DFT results

formula, system, theory, remark, zero-point correction to the energy of the molecule beside the bond before it reacts (relative to the free gas and the empty glass) [eV]
a-SiOCN containing 11 at.% H (Si40O40N18C10H14 cell), "reaction Si-O + H2S → Si-SH + H-O of one molecule with one Si-O bond, one bond chosen as representative, 1.62 Å long, coordination 3 O + 1 N at the attacked Si and 2 Si at the leaving O, angle at that O 120°", r2SCAN+rVV10, the glass is a bond-switching model, 0.06